first transition state in the aqueous cleavage of the Si-C bond of SiF3-CH2Si(OH)3 (a cluster model of SiC or SiCO) by HF2⁻, 3 further explicit waters, etchant at 1 mol/L, associative path; at this point: Si-F forms and H transfer / ωB97M-V/SMD//B3LYP-D4 / Si-C Wiberg bond order (bond to the leaving group) 0.81 / intrinsic atomic orbital charge on the central Si 1.97 e / intrinsic atomic orbital charge on the leaving C -1.20 e / Si-F Wiberg bond order (forming bond) 0.19
first transition state in the aqueous cleavage of the Si-C bond of SiF3-CH2CH2SiH3 (a cluster model of SiC or SiCO) by F⁻, 3 further explicit waters, etchant at 1 mol/L, associative path; at this point: Si-F forms and Si-O forms / ωB97M-V/SMD//B3LYP-D4 / Si-C Wiberg bond order (bond to the leaving group) 0.76 / intrinsic atomic orbital charge on the central Si 1.93 e / intrinsic atomic orbital charge on the leaving C -0.74 e
the second transition state in the aqueous cleavage of the Si-C bond of Si(OH)F2-CH2SiH3 (a cluster model of SiC or SiCO) by F⁻ with NH4⁺, 3 further explicit waters, etchant at 1 mol/L, its parts already together, associative path; at this point: Si-O forms, Si-C breaks and H transfer / ωB97M-V/SMD//B3LYP-D4 / Si-C Wiberg bond order (bond to the leaving group) 0.34 / intrinsic atomic orbital charge on the central Si 1.94 e / intrinsic atomic orbital charge on the leaving C -1.10 e / Si-O Wiberg bond order (forming bond) 0.42
second transition state in the aqueous cleavage of the Si-C bond of SiF3-CH2Si(OH)3 (a cluster model of SiC or SiCO) by F⁻, 3 further explicit waters, etchant at 1 mol/L, associative path; at this point: Si-F forms and 3 H transfers / ωB97M-V/SMD//B3LYP-D4 / Si-C Wiberg bond order (bond to the leaving group) 0.69 / intrinsic atomic orbital charge on the central Si 1.87 e / intrinsic atomic orbital charge on the leaving C -1.17 e / Si-F Wiberg bond order (forming bond) 0.21
the first intermediate in the aqueous cleavage of the Si-C bond of SiF3-CH2CH2SiH3 (a cluster model of SiC or SiCO) by HF2⁻, 3 further explicit waters, etchant at 1 mol/L, associative path; at this point: adduct / ωB97M-V/SMD//B3LYP-D4 / Si-C Wiberg bond order (bond to the leaving group) 0.75 / intrinsic atomic orbital charge on the central Si 1.96 e / intrinsic atomic orbital charge on the leaving C -0.74 e
the second transition state in the aqueous cleavage of the Si-C bond of SiF3-CH2OH (a cluster model of a low-k film, as made or after a plasma) by OH⁻, 3 further explicit waters, etchant at 1 mol/L, associative path; at this point: Si-O forms, Si-C breaks and H transfer / ωB97M-V/SMD//B3LYP-D4 / Si-C Wiberg bond order (bond to the leaving group) 0.32 / intrinsic atomic orbital charge on the central Si 1.93 e / intrinsic atomic orbital charge on the leaving C -0.46 e / Si-O Wiberg bond order (forming bond) 0.43